At the ωB97M-V/SMD//B3LYP-D4 level, H3PO4-induced splitting of Si(OSiH3)2(OH)-OSiH3 (SiO2 model cluster) at its Si–O bond under aqueous conditions (explicit solvation by 3 further H2O, 1 mol dm⁻³ etchant, by an associative mechanism) (remark: this method missed its lab check) shows a relative electronic energy of the pre-reactive complex (separated reactants set to zero) of -50.8 kJ/mol, a TS1 electronic energy relative to infinitely separated reactants (Si-O bond forming, 2 H transfers) of 1.7 kJ/mol, an electronic energy of INT (adduct) relative to infinitely separated reactants of -6.5 kJ/mol, a ΔE_elec of the Si–O bond-breaking transition state TS2 vs. separated reactants of -6.9 kJ/mol and an Eel(product complex) − Eel(separated reactants) of -40.7 kJ/mol.

According to r2SCAN, missing oxygen atom in amorphous In-Ga-Zn oxide with In, Ga and Zn in the atomic ratio 1:1:2 (remark: a learned potential made the glass; probably too shallow; leaves out levels buried in the valence band; some of its traps are shallow in r2SCAN, and may ionise in a larger cell) has a scatter (standard deviation) over sites of the occupied Kohn-Sham defect level, q = 0 of 0.28 eV.

According to HSE06, V_C-Ti_Si in 4H-SiC (on a hexagonal C lattice site and a quasi-cubic Si lattice site, total spin moment 0 μB in the 0 charge state and 1 μB in the -1 charge state) (remark: the spin is unsure; a lower electronic state was found; such values missed their lab check) has a luminescence band width at 0 K for capture of an electron by the defect with charge 0 of 0.39 eV and an emission bandwidth at 0 K for hole capture by a center of charge -1 of 0.38 eV.

According to ωB97X-D3(BJ), gaseous Ir(C5Me5)(CO)⁻ (doublet, anion of: carbonyl(pentamethylcyclopentadienyl)iridium) has a shortest centre–ligand Ir–C bond distance of 1.804 Å, a longest Ir–C distance from the central atom to a ligand of 2.307 Å and a C-Ir-C5Me5 angle of 154 degrees.

According to r²SCAN ΔSCF on HSE06 geometries, an O atom (bonded to 2 Zr at 2.04 to 2.18 Å and 1 Hf at 2.12 Å; 5.8 Å into the orthorhombic Hf0.5Zr0.5O2 from the interface) in a stack of orthorhombic Hf0.5Zr0.5O2(100) slab supported on non-crystalline Al2O3 (remark: atoms' shifts narrowly missed their lab check; one small model of the interface; the alloy is an ordered stand-in) has an O 1s core-level shift relative to the mean binding energy inside orthorhombic Hf0.5Zr0.5O2 of -0.13 eV.

At the r2SCAN level, an O atom (bonded to 1 In and 2 Ga; 2.45 Å from the defect) at an O vacancy holding two H (charge 0; as two H on metals; the missing O was bonded to 2 In and 2 Ga; nearest metals Ga at 1.8 Å, In at 2.1 Å, Ga at 2.4 Å, In at 2.5 Å and In at 3.6 Å) in amorphous InGaZnO4 cooled from the melt at 270 K/ps (remark: such values missed their lab check; a learned potential made the glass) shows a ¹⁷O NMR quadrupolar coupling parameter C_Q of 4.38 MHz and an EFG asymmetry parameter η of 0.64.

At the HSE06 level, H interstitial near the amorphous HfO2/amorphous SiO2 interface (d = 0.8 Å from interface 1 into a-SiO2, bonding: 1 O (q = +1), 1 Hf (q = -1)) (remark: one site in one model; a metastable level; the H stays a proton, with its electrons on the stack's own atoms; not converged with the cell's size; this method missed its lab check) shows an Et − Ev (+1/0), a-HfO2 of 4.91 eV, an E_CBM(a-HfO2) − ε(+1/0) of 0.65 eV, an Et − Ev (+1/0), a-SiO2 of 5.73 eV and an E_CBM(a-SiO2) − ε(+1/0) of 1.74 eV.

At the rev-vdW-DF2//r²SCAN+rVV10 level, InMe3 adsorbed on amorphous SiO2 with 4.1 F per nm² (coverage 0.69 × 10¹⁴ cm⁻², molecular state) (remark: not checked against measurements; one small patch, and a learned potential made the glass; the surface is metastable, as it has a lower form) shows an Ead (negative values indicate attraction to the surface) of -0.45 eV.

According to r²SCAN-D4//ωB97X-D3(BJ), the gas-phase dissociative ionization e⁻ + TiCl(OMe)2 → TiCl(OMe)⁺ + OCH3 + 2 e⁻ (remark: not checked against measurements) has a thermochemical threshold at 0 K of 11.62 eV.

At the r²SCAN+rVV10 level, H2S on Si(111) terminated by one Cl atom per surface Si atom (coverage 0.87 × 10¹⁴ cm⁻², molecular state) shows a shortest nonbonded distance from S of the adsorbed species to Cl of the substrate surface of 3.72 Å and a largest S-H bond length change, adsorbed minus free molecule of 0.001 Å.

According to harmonic transition-state theory on RPBE//rev-vdW-DF2, NHN* dissociation to NH* and N* on β-Mo2N(001) (Mo/N termination) has a log10 of the rate constant of the forward reaction in s⁻¹ at 200 °C of 2.8, a log10 of the rate constant of the forward reaction in s⁻¹ at 300 °C of 4.7, a log10 of the rate constant of the forward reaction in s⁻¹ at 400 °C of 6.0 and a log10 kb (s⁻¹ per site, unit coverages) at 300 °C of -7.4.

According to r²SCAN+rVV10, polar orthorhombic (Pca21) HfO2 with Eu on 12.5% of the cation sites and compensating vacancies on 3.12% of the O sites (stress-free, one quasi-random Hf28Eu4O62 cell, single domain, axis 1 the long one and 3 along the polarization as counted from fluorite) (remark: not checked against measurements) has a C44 of 80 GPa, a C55 of 59 GPa and a C66 of 105 GPa.

At the LAK + Boltzmann transport with a constant relaxation time level, D022-TiGa3 [I4/mmm] (r2SCAN structure) (remark: the same calculation in r2SCAN missed its lab check on Hall coefficients for a constant mean free path; a component's sign depends on the scattering that is assumed) shows an initial slope dρ_H/dB of the ordinary Hall resistivity for B ∥ a at 295 K (negative if electron-like) of -0.565 ×10⁻¹⁰ m³/C, a normal Hall coefficient at 295 K in a weak magnetic field parallel to c (negative for n-type conduction) of 1.10 ×10⁻¹⁰ m³/C and an ordinary ⟨RH⟩ (295 K, B → 0, orientation average) of -0.010 ×10⁻¹⁰ m³/C.

According to r2SCAN, wurtzite GaN with Gd on 33.3% of the cation sites ((0001) film at -1% biaxial strain, one quasi-random Ga32Gd16N48 cell) (remark: not checked against measurements) has an open-circuit LA velocity along c, vL^D of 5.93 km/s.

According to r2SCAN, interstitial F in amorphous In-Zn oxide (In:Zn = 2:1) (charge -1, as a fluoride ion, with F bonded to In at 2.15 Å, In at 2.29 Å) (remark: a learned potential made the glass) has a highest harmonic LVM wavenumber of the defect in a rigid host of 358 cm^-1 and a net Bader charge of that fluorine atom of -0.82 e.

At the PBE0-D3(BJ) on r²SCAN+rVV10 geometries level, non-crystalline SiCN hydrogenated to 21 at.% H (cell formula Si46N32C26H28) (132-atom supercells, 5 samples) (remark: the glass is a bond-switching model; the gap may be that of defects) shows a calculated median zone-center bandgap with tail states included of 3.42 eV.